Calculated properties

Q: What does band alignment in G0W0 (on r2SCAN's bands) give for the (11-1) baddeleyite-type TaON surface?
A: The E<sub>vac</sub> − E<sub>VBM</sub> at the G0W0 level is 7.39 eV and the G0W0 electron affinity of the most stable surface is 4.41 eV.

Task: estimate the DFT code (r2SCAN) result for GaP, doped with 10^17.6 cm⁻³ Zn, grown at 1000 °C with anion share 0.4 and 10^−2 bar of hydrogen, annealed at 500 °C.
Answer: log₁₀ of the hole density in cm⁻³ 17.53, acceptor ionization energy E<sub>A</sub> 0.0431 eV and dopant supersaturation -1.27 eV

Q: What does DFT-r2SCAN give for triclinic Rb<sub>4</sub>PbO<sub>4</sub> (space group No. 2)?
A: The total magnetic moment per atom is 0.0 Bohr magnetons per atom.

Task: estimate the r2SCAN+rVV10 result for rhombohedral Na<sub>8</sub>SnO<sub>6</sub> (space group No. 148).
Answer: atomic volume 12 Å3/atom

Task: estimate the DFT-PBEsol result for ⅔ F + ⅓ H on diamond (111) at −2% strain (remark: counted from the hydrogen-terminated face).
Answer: induced surface stress -1.33 N/m

Task: estimate the DFT-r2SCAN result for tetragonal LuOI (space group No. 129).
Answer: ion-clamped dielectric constant (r²SCAN) 4.52

Task: estimate the VASP (HSE06 on PBE+U geometries) result for C in Al16Ga20N36.
Answer: transition level referenced to the VBM 1.256 eV, base-10 logarithm of the hole capture coefficient -7.57 cm³/s, temperature of the DLTS peak maximum 578 K and radiative electron-capture coefficient C<sub>n</sub> 0.668 10⁻¹³ cm³/s

Q: What does DFT-r2SCAN give for hexagonal TiReP (space group No. 189)?
A: The mass density is 10.63 g cm⁻³, the formation energy with respect to competing phases is 25 meV atom⁻¹, the cohesive energy (E<sub>coh</sub>) is 6.09 eV/atom and the DOS at E<sub>F</sub> is 0.69 per eV per atom.

Q: What does DFT-r2SCAN give for orthorhombic Rb<sub>2</sub>ZnO<sub>2</sub> (space group No. 72)?
A: The formation energy per atom is -1.4 eV/atom.

Q: What does DFT-r2SCAN give for monoclinic La<sub>2</sub>GdAcO<sub>6</sub> (space group No. 6) (species: H2O)?
A: The −ΔE<sub>rxn</sub> for H<sub>2</sub>O uptake is 1.47 eV per molecule and the relative mass taken up as H<sub>2</sub>O in the first step is 1.2 %.

Task: estimate the DD-r2SCANH with spin-orbit coupling result for monoclinic Pb<sub>2</sub>O(SO<sub>4</sub>) (space group No. 12).
Answer: calculated bandgap 5.2 eV

Q: What does r2SCAN+rVV10 give for tetragonal ThRuTe (space group No. 129)?
A: The formation energy per atom is -0.6 eV/atom.

Q: What does DFT-r2SCAN give for orthorhombic Y<sub>2</sub>Zr<sub>2</sub>Cu<sub>7</sub>Al<sub>4</sub> (space group No. 35)?
A: The formation energy per atom is -0.4 eV/atom.

Q: What does r2SCAN+rVV10 give for Mg3Ga2S6 (space group R3)?
A: The formation energy per atom is -1.2 eV/atom.

Q: What does DFT-r2SCAN give for rhombohedral NaCaSb<sub>3</sub>O<sub>9</sub> (space group No. 148)?
A: The calculated bandgap is 3.6 eV.

Task: estimate the DFT-PBE result for the (111) cubic ZrHg<sub>3</sub> surface (space group No. 221).
Answer: surface energy 0.7 J m⁻²

Task: estimate the DFT-r2SCAN result for tetragonal PaNiSb<sub>2</sub> (space group No. 129).
Answer: atomic volume 22 Å3/atom

Task: estimate the DFT-r2SCAN result for tetragonal CaMg<sub>2</sub>Al<sub>20</sub> (space group No. 129).
Answer: formation energy per atom 0.0 eV/atom

Q: What does DFT-r2SCAN give for the (0001) trigonal V<sub>6</sub>Au<sub>6</sub>Al<sub>2</sub>C<sub>3</sub> surface (space group No. 164)?
A: The surface energy is 0.8 J m⁻².

Task: estimate the DFT-r2SCAN result for rhombohedral Cs<sub>3</sub>Li<sub>2</sub>Y<sub>5</sub>O<sub>10</sub> (space group No. 160).
Answer: mass density 5.15 g cm⁻³, formation energy with respect to competing phases 46 meV atom⁻¹ and cohesive energy (E<sub>coh</sub>) 5.67 eV/atom

Task: estimate the r2SCAN, against HSE06's band edges result for H<sub>i</sub> in monoclinic Rb<sub>2</sub>Re<sub>3</sub>Se<sub>6</sub> (space group No. 15).
Answer: donor transition level below the conduction band minimum 1.07 eV, defect acceptor level above the valence band edge 0.83 eV and deepest defect level measured from the nearest band edge 0.83 eV

Task: estimate the r2SCAN+rVV10 result for cubic CsH (space group No. 221).
Answer: acceptor ionisation energy in the hydrogen-like model 74.16 meV, effective Bohr radius of a hydrogenic acceptor 8.4 Å and ε<sub>static</sub> (point-charge screening) 11.4

Task: estimate the r2SCAN+rVV10 result for the (011) triclinic WSe<sub>3</sub>Cl surface (space group No. 2).
Answer: IP 5.7 eV

Task: estimate the DFT-r2SCAN result for Mo2SbSe2 (space group P21/m).
Answer: atomic volume 20 Å3/atom

Task: estimate the DFT-HSE06 result for rhombohedral La<sub>2</sub>LuScO<sub>6</sub> (space group No. 146).
Answer: calculated bandgap 6.0 eV

Q: What does our DFT code (PBEsol) give for HfO2: polar orthorhombic HfO2 with 1 N, 1 Zr and 3 H added, and 1 Hf and 1 O removed, in charge state +2, structure d9c006?
A: The energy relative to the starting structure is -0.05 eV.

Q: What does DFT-r2SCAN give for monoclinic UCoSb<sub>2</sub> (space group No. 12)?
A: The largest local moment is 2.65 μB and the modulus of the electron spin polarization P(E<sub>F</sub>) is 1 %.

Q: What does r2SCAN+D4 give for BiBr3 (space group C2/m)?
A: The formation energy per atom is -0.8 eV/atom.
In experiments on BiBr3 (P21/c), the formation enthalpy is -264 kJ/mol.

Task: estimate the embedded-cluster CASCI(3,5) on r2SCAN orbitals result for Cr³⁺ in K<sub>2</sub>NaAlF<sub>6</sub>.
Answer: ²E energy 1.964 eV, ⁴T_2 absorption energy 1.860 eV and luminescence photon energy ħω_em 1.545 eV

Q: What does DFT-r2SCAN give for trigonal Am<sub>2</sub>O<sub>2</sub>(CN<sub>2</sub>) (space group No. 164)?
A: The elongation of the Wulff shape is 1.45, the equilibrium morphology flatness is 1, the Wulff-averaged surface energy is 0.66 J m⁻² and the formation energy of a 5-nanometer particle is -1.851 eV/atom.

Q: What does DFT-r2SCAN give for tetragonal LaIr<sub>2</sub>Al<sub>2</sub> (space group No. 129)?
A: The formation energy per atom is -1.0 eV/atom.

Task: estimate the DFT-r2SCAN result for tetragonal Dy<sub>5</sub>Pd<sub>2</sub>In (space group No. 140) (species: H2 O2).
Answer: −ΔE<sub>rxn</sub> for H<sub>2</sub> uptake 2.31 eV per molecule, relative mass taken up as H<sub>2</sub> in the first step 0.35 %, −ΔE<sub>rxn</sub> for O<sub>2</sub> uptake 12.86 eV per molecule and relative mass taken up as O<sub>2</sub> in the first step 1.4 %